First-principles data

formula	symmetry	functional	remark	E$_{mix}$ (ref. InSb and AlSb, both F-43m) [meV atom⁻¹]
ordered Al$_{0.25}$In$_{0.75}$Sb	P-43m, #215	PBE0	doubtful: it includes the strain energy of another functional's geometry	4.564
ordered Al$_{0.75}$In$_{0.25}$Sb	P-43m, #215	MS2	-	6.574